1. TiAu2 (space group I4/mmm), (101) surface, 15.8 Å film: r²SCAN DOS within ~0.2 eV of E_F 0.584 states/eV per atom, spin polarization ratio near the Fermi energy 18.74 %, largest local magnetic moment (spin contribution) 0.628 μ_B
2. Ca4ZrPd5 (space group P4/mmm): rev-vdW-DF2 theoretical band gap 0.00 eV
3. Sr2Pt3NiAl4 (space group C222, No. 21), K_Sr center, 1/6 substitution: BEEF-vdW (remark: doubtful: it includes the strain energy of another functional's geometry) substitutional energy 1.84 eV
4. Si6C5Ge (space group P-4m2, No. 115), Li_i^{0} center, 48-atom supercell, referenced to the pure elements: PBEsol (remark: doubtful: a reported test of magnetic order or of stability may not show what is said of it) formation energy -0.05 eV
5. tantalum(V) oxide (space group Cmmm, No. 65), V_O^{0} center (site 2 of 3), supercell size: 28 atoms: HSE06@PBE theoretical widest DOS gap near the Fermi level E_F 2.512 eV, theoretical ε(lowest unoccupied) − ε(highest occupied) 1.551 eV [measured: undoped Ta2O5 (phase not stated): band gap 4.2 eV (300 K)]
6. Au5Ag4Zn (space group P4/mmm, No. 123), (110) facet, slab thickness = 8.1 Å: HSE06 (remark: doubtful) DOS within ~0.2 eV of E_F 0.216 states/eV per atom
7. Ba2MnS3 (space group Pnma, No. 62), V_Ba^{0} center (10-fold site), 48-atom supercell, referenced to the pure elements: r2SCAN+rVV10 (remark: not the ground state; doubtful: it includes the strain energy of another functional's geometry) formation energy 6.65 eV
8. Y3RhPd2In2Sn (space group Amm2), (010) surface, 6.6 Å film: r²SCAN DOS within ~0.2 eV of E_F 0.753 states/eV per atom
9. NaRuBi2O6 (space group P21/c, No. 14), (001) facet, slab thickness = 4.0 Å: PBEsol (remark: not the ground state) ionisation energy 4.06 eV
10. ordered LaCuGe0.5Sn0.5 (space group P-6m2, No. 187), Sn_Ge^{0} center, supercell size: 24 atoms: r²SCAN average outward displacement of the defect's nearest neighbors 0.089 angstrom, largest displacement magnitude among host-lattice atoms 0.089 angstrom
11. Sc2Cu2Zn3 (space group C2/m): PBEsol θ_D from elastic constants 353.7 K
12. Co2Pt2Ni3 (space group R3m, No. 160), (11-20) facet, slab thickness = 3.9 Å: r²SCAN E_vac − E_F 4.68 eV
13. Ag (space group Fm-3m), Gd substituting for Ag, 1 in 27: r²SCAN total magnetic moment per cell 7.197 μ_B, largest local magnetic moment (spin contribution) 6.850 μ_B
14. KSrRhH6 (space group F-43m), neutral Rh vacancy, 36-atom cell, from the pure elements: HSE06 (remark: doubtful: it includes the strain energy of another functional's geometry) formation energy 5.46 eV
15. Ba3Hf2MnO9 (space group P-3m1, No. 164): PBEsol atomic volume 13.2 Å3/atom
16. HfMn4In (space group F-43m), Zr substituting for Hf, 1 in 4: r2SCAN+rVV10 substitutional energy -0.24 eV
17. AlB2-type scandium diboride (space group P6/mmm, No. 191), (10-11) facet, slab thickness = 12.8 Å: r²SCAN DOS within ~0.2 eV of E_F 0.261 states/eV per atom
18. BaCuSi (space group P-6m2, No. 187), (11-20) facet, slab thickness = 12.3 Å: AM05 (remark: doubtful: it includes the strain energy of another functional's geometry) surface formation energy 0.91 J m⁻²
19. NiAg2Al4 (space group I4mm, No. 107), (100) facet, slab thickness = 4.3 Å: HSEsol DOS within ~0.2 eV of E_F 0.318 states/eV per atom
20. MnRuNiGa (space group F-43m, No. 216): PBEsol wavenumber of the lowest-lying optical phonon at the Brillouin zone centre (negative if imaginary) 196.9 cm⁻¹
21. MnHfF6 (space group Fm-3m, No. 225), V_F^{0} center, supercell size: 32 atoms: r2SCAN+rVV10 total magnetic moment per cell 19 μ_B, largest local magnetic moment (spin contribution) 4.449 μ_B
22. 4H-ZnS (space group P63mc), B substituting for Zn (site 2 of 2), 1 in 16: r²SCAN a-axis lattice constant 3.791 angstrom, unit-cell parameter c 12.29 angstrom, mean distance between the dopant and its 4 nearest neighbours 2.006 angstrom, relative change in mean atomic volume -2.352 %
23. CoNiCu2 (space group P3m1, No. 156): MACE-MPA-0 (machine-learned potential) bulk modulus B_0 160 GPa
24. CoRhAs2 (space group P21/m, No. 11): PET-OMat-S (machine-learned potential) (remark: without LO-TO splitting) top zone-centre optical mode 274 cm⁻¹
25. Y2Pt2Sn (space group P4/mbm, No. 127), (100) facet, slab thickness = 7.6 Å: PBEsol E_vac − E_F 3.44 eV
26. Rb2K2CdP2 (space group R-3m, No. 166), (11-20) facet, slab thickness = 5.8 Å: r2SCAN+D3(BJ) ionisation energy 1.87 eV
27. scandium monoxide (space group R-3m, No. 166), (11-20) facet, slab thickness = 9.8 Å: HISS (remark: doubtful: it includes the strain energy of another functional's geometry) surface formation energy 1.19 J m⁻²
28. Al3BN2P2 (space group P3m1), neutral B-on-Al antisite (site 2 of 3), 32-atom cell: PBEsol DOS within ~0.4 eV of E_F 0.116 states/eV per atom
29. ordered Al0.5Ga1.5S2Se (space group Cm, No. 8): HSE06 theoretical band gap 3.57 eV
30. MgCd2SnO4 (space group Amm2), neutral Cd-on-Mg antisite, 32-atom cell: GW (G0W0 from r2SCAN) (remark: doubtful: a label or description may not fit the structure that was computed) theoretical widest DOS gap near the Fermi level E_F 1.332 eV
31. TaW6, (10-10) film, about 10 Å thick ({541} on the underlying cubic axes), with Re for the outermost W: HISS E_vac − E_F 4.79 eV
32. Si7C (space group Pm, No. 6): WC DOS within ~0.4 eV of E_F 0.104 states/eV per atom